DFT results

With r2SCAN+U, we obtain for rubidium niobium vanadium chloride (Rb2Nb6VCl18) [R-3, No. 148] a B/G of 1.49, a longitudinal sound velocity v_L of 3.85 km/s, a speed of sound (transverse waves) of 2.29 km/s, an average sound velocity of 2.54 km/s, a Debye temperature T_D of 264 K and a minimum phonon thermal conductivity of 0.58 W m-1 K-1. Calculations on intermetallic YMnNi4 [F-43m, No. 216] with r2SCAN meta-GGA (remark: metallic, and in good metals electrons carry most of the heat) yield a B/G of 2.47, a longitudinal sound velocity v_L of 5.42 km/s, a speed of sound (transverse waves) of 2.78 km/s, an average sound velocity of 3.11 km/s, a Debye temperature T_D of 388 K and a minimum phonon thermal conductivity of 1.1 W m-1 K-1. With r2SCAN+U, we obtain for MgMo2O2(PO4)2 [P1] a B/G of 1.92, a longitudinal sound velocity v_L of 6.28 km/s, a speed of sound (transverse waves) of 3.48 km/s, an average sound velocity of 3.88 km/s, a Debye temperature T_D of 498 K and a minimum phonon thermal conductivity of 1.4 W m-1 K-1. With r2SCAN meta-GGA, we obtain for In2O3 [Pbca] a B/G of 2.46, a longitudinal sound velocity v_L of 6.08 km/s, a speed of sound (transverse waves) of 3.13 km/s, an average sound velocity of 3.50 km/s, a Debye temperature T_D of 449 K and a minimum phonon thermal conductivity of 1.3 W m-1 K-1. Calculations on intermetallic HfWZn4 [F-43m, No. 216] with r2SCAN meta-GGA (remark: metallic, and in good metals electrons carry most of the heat) yield a B/G of 1.61, a longitudinal sound velocity v_L of 4.99 km/s, a speed of sound (transverse waves) of 2.91 km/s, an average sound velocity of 3.23 km/s, a Debye temperature T_D of 392 K and a minimum phonon thermal conductivity of 1.0 W m-1 K-1. With r2SCAN+U, we obtain for Sr2MnSn2O8 [C2/m] a B/G of 2.34, a longitudinal sound velocity v_L of 5.79 km/s, a speed of sound (transverse waves) of 3.02 km/s, an average sound velocity of 3.38 km/s, a Debye temperature T_D of 418 K and a minimum phonon thermal conductivity of 1.1 W m-1 K-1. With r2SCAN meta-GGA, we obtain for silver copper indium sulfide (AgCuIn2S4) [I-4, No. 82] a B/G of 3.28, a longitudinal sound velocity v_L of 4.41 km/s, a speed of sound (transverse waves) of 2.05 km/s, an average sound velocity of 2.31 km/s, a Debye temperature T_D of 243 K and a minimum phonon thermal conductivity of 0.59 W m-1 K-1. With r2SCAN meta-GGA, we obtain for Ba2GaGe [Amm2] (remark: metallic, and in good metals electrons carry most of the heat) a B/G of 1.53, a longitudinal sound velocity v_L of 3.25 km/s, a speed of sound (transverse waves) of 1.92 km/s, an average sound velocity of 2.13 km/s, a Debye temperature T_D of 195 K and a minimum phonon thermal conductivity of 0.37 W m-1 K-1. With r2SCAN meta-GGA, we obtain for LaScO2S [P4mm] a B/G of 2.48, a longitudinal sound velocity v_L of 5.83 km/s, a speed of sound (transverse waves) of 2.99 km/s, an average sound velocity of 3.35 km/s, a Debye temperature T_D of 378 K and a minimum phonon thermal conductivity of 0.94 W m-1 K-1. Calculations on Sr3AlP3 [Pnma] with r2SCAN+rVV10 yield a B/G of 1.58, a longitudinal sound velocity v_L of 5.02 km/s, a speed of sound (transverse waves) of 2.94 km/s, an average sound velocity of 3.26 km/s, a Debye temperature T_D of 327 K and a minimum phonon thermal conductivity of 0.69 W m-1 K-1. Calculations on rubidium gadolinium tungsten oxide (RbGdW2O8) [C2/c, No. 15] with r2SCAN meta-GGA yield a B/G of 2.16, a longitudinal sound velocity v_L of 4.64 km/s, a speed of sound (transverse waves) of 2.49 km/s, an average sound velocity of 2.78 km/s, a Debye temperature T_D of 346 K and a minimum phonon thermal conductivity of 0.94 W m-1 K-1. Calculations on SrO [P63/mmc] with r2SCAN meta-GGA yield a B/G of 1.85, a longitudinal sound velocity v_L of 5.53 km/s, a speed of sound (transverse waves) of 3.10 km/s, an average sound velocity of 3.45 km/s, a Debye temperature T_D of 400 K and a minimum phonon thermal conductivity of 0.99 W m-1 K-1. Experiment gives SrO (phase not stated) a longitudinal speed of sound of 5.899 km/s (80 K, Hill average of single-crystal elastic constants). Experiment gives SrO (rock salt, Fm-3m) a transverse speed of sound of 3.43 km/s (single crystal, 300 K, Hill average from single-crystal constants, ultrasonic pulse) and a Debye temperature of 438.5 K (296 K, from elastic constants, Hill average of single-crystal elastic constants, ultrasonic pulse). With r2SCAN meta-GGA, we obtain for magnesium manganese phosphide (Mg2Mn12P7) [P-6, No. 174] (remark: metallic, and in good metals electrons carry most of the heat) a B/G of 1.44, a longitudinal sound velocity v_L of 5.92 km/s, a speed of sound (transverse waves) of 3.55 km/s, an average sound velocity of 3.93 km/s, a Debye temperature T_D of 494 K and a minimum phonon thermal conductivity of 1.3 W m-1 K-1. With r2SCAN+U, we obtain for titanium niobium oxide (Ti2NbO6) [P-31m, No. 162] a B/G of 1.83, a longitudinal sound velocity v_L of 9.21 km/s, a speed of sound (transverse waves) of 5.18 km/s, an average sound velocity of 5.76 km/s, a Debye temperature T_D of 779 K and a minimum phonon thermal conductivity of 2.2 W m-1 K-1. With r2SCAN meta-GGA, we obtain for Dy3CuSiS7 [P63, No. 173] a B/G of 1.94, a longitudinal sound velocity v_L of 4.79 km/s, a speed of sound (transverse waves) of 2.65 km/s, an average sound velocity of 2.95 km/s, a Debye temperature T_D of 324 K and a minimum phonon thermal conductivity of 0.76 W m-1 K-1. With r2SCAN meta-GGA, we obtain for RaGe6N8 [Imm2, No. 44] a B/G of 1.66, a longitudinal sound velocity v_L of 6.28 km/s, a speed of sound (transverse waves) of 3.63 km/s, an average sound velocity of 4.03 km/s, a Debye temperature T_D of 498 K and a minimum phonon thermal conductivity of 1.3 W m-1 K-1.